First-principles data

r2SCAN predicts that CaBa2F6 (Immm) (keeping the Ba2PbF6 lattice) has a lowest optical phonon at the zone centre (negative if imaginary) of 16.47 cm⁻¹, a mean electronic relative permittivity of 2.203 and a long-wavelength refractive index (mean over directions) of 1.484.